Crystal  Symmetry  Case  Functional  Remark  Result
cubic CoSi₂ (cobalt disilicide)  Fm3̄m, No. 225  titanium interstitial (Tiᵢ)  r2SCAN  not checked against measurements  relative formation energy of Ti (most stable site = 0) under extreme Co-rich conditions, at which a native defect forms at no energy cost 0.00 eV; relative formation energy of Ti (most stable site = 0) under extreme Si-rich conditions, at which a native defect forms at no energy cost 0.00 eV; formation energy relative to the most stable Ti site, at the midpoint of the chemical potential range 0.00 eV
TaSi2  P6222  Ti on Si's site  RPBE  not checked against measurements  relative formation energy of Ti (most stable site = 0) under extreme Ta-rich conditions, at which a native defect forms at no energy cost 0.00 eV; relative formation energy of Ti (most stable site = 0) under extreme Si-rich conditions, at which a native defect forms at no energy cost 4.98 eV; formation energy relative to the most stable Ti site, at the midpoint of the chemical potential range 2.16 eV
orthorhombic RhSi (rhodium monosilicide)  Pnma, No. 62  titanium-for-rhodium substitution (Ti_Rh)  r2SCAN  not checked against measurements  relative formation energy of Ti (most stable site = 0) under extreme Rh-rich conditions, at which a native defect forms at no energy cost 3.42 eV; relative formation energy of Ti (most stable site = 0) under extreme Si-rich conditions, at which a native defect forms at no energy cost 0.00 eV; formation energy relative to the most stable Ti site, at the midpoint of the chemical potential range 0.32 eV
tetragonal Al₃Zr (zirconium trialuminide)  I4/mmm, No. 139  titanium-for-aluminum substitution (Ti_Al), D0_23-ordered, aluminum site at Wyckoff 4c  PBEsol  not checked against measurements; it's magnetic in only some functionals  relative formation energy of Ti (most stable site = 0) under extreme Al-rich conditions, at which a native defect forms at no energy cost 3.52 eV; relative formation energy of Ti (most stable site = 0) under extreme Zr-rich conditions, at which a native defect forms at no energy cost 0.75 eV; formation energy relative to the most stable Ti site, at the midpoint of the chemical potential range 1.79 eV
orthorhombic Ni₂Si (dinickel silicide)  Pnma, No. 62  titanium-for-silicon substitution (Ti_Si)  RPBE  not checked against measurements  relative formation energy of Ti (most stable site = 0) under extreme Ni-rich conditions, at which a native defect forms at no energy cost 0.00 eV; relative formation energy of Ti (most stable site = 0) under extreme Si-rich conditions, at which a native defect forms at no energy cost 1.90 eV; formation energy relative to the most stable Ti site, at the midpoint of the chemical potential range 0.37 eV